Computed values

Within DFT-r2SCAN, orthorhombic SrMg7Zn5 in Imm2 is found to have a mean Bader atomic volume of strontium of 20.6 Å³, a mean Bader atomic volume of magnesium of 9.8 Å³ and a mean Bader atomic volume of zinc of 32.2 Å³. Within DFT-r2SCAN, tetragonal Fe4Al3Si in P4/mmm is found to have a C11 of 333 GPa, a C12 of 74.4 GPa, a C13 of 116 GPa, a C33 of 228 GPa, a C44 of 128 GPa and a C66 of 106 GPa. In experiments on InP (Fm-3m), the bulk modulus is 130 GPa (NaCl, high-pressure phase, extrapolated to zero pressure, ADXD). rocksalt InP was studied in DFT-r2SCAN, where its bulk modulus equals 85 GPa. Within DFT-r2SCAN, tetragonal HfRuIr6 in P4/mmm is found to have a DOS at EF of 0.76 per eV per atom. tetragonal Ti2MoCu in P4/mmm was studied in DFT-r2SCAN, where its Bader partial charge averaged over Ti sites equals 1.15 e, its Bader partial charge averaged over Mo sites equals -1.17 e and its Bader partial charge averaged over Cu sites equals -1.13 e. Within DFT-r2SCAN, Y3Au7Ge4 in C2/m is found to have an E_f of -0.60 eV per atom. monoclinic K2Rh2USe6 in C2/m was studied in r2SCAN+rVV10 shifted to the HSE06 gap, where its refractive index n for 589 nm light polarised normal to (001) equals 2.65, its principal refractive index at 589 nm (17° from b) equals 3.40 and its refractive index at 589 nm in a direction 17° from the a axis equals 3.58. rhombohedral Pr3NdZr4O14 in R-3m was studied in DFT-r2SCAN, where its mean Bader atomic volume of praseodymium equals 17.0 Å³, its mean Bader atomic volume of neodymium equals 16.5 Å³, its mean Bader atomic volume of zirconium equals 10.1 Å³ and its mean Bader atomic volume of oxygen equals 14.5 Å³. monoclinic Na4Fe2O5 in P21/c was studied in DFT-HSE06, where its calculated direct band gap equals 3.97 eV. monoclinic Tl2Ca2PuO6 in C2/m was studied in r2SCAN shifted to the HSE06 gap, where its refractive index at 27° from [001] at a wavelength of 589 nm equals 2.15, its refractive index at 589 nm in a direction 45° from the a axis equals 2.26 and its refractive index for 589 nm light polarised parallel to the b-axis equals 2.28. Within r2SCAN+rVV10, Ba2Sr5Sb3O2 in I4/mmm is found to have a slope of ln(magnetic moment) vs. ln(volume) of 11.3 and an incompressibility K of 41.8 GPa. Within r2SCAN+rVV10, tetragonal La5GaTe4 in I4/m is found to have a La 5d projected DOS at the Fermi level (states/eV per La atom) of 0.60, a La 4f projected DOS at the Fermi level (states/eV per La atom) of 0.11, a Ga 4s projected DOS at the Fermi level (states/eV per Ga atom) of 0.004, a Ga 4p projected DOS at the Fermi level (states/eV per Ga atom) of 0.35, a Te 5s projected DOS at the Fermi level (states/eV per Te atom) of 0.003 and a Te 5p projected DOS at the Fermi level (states/eV per Te atom) of 0.059.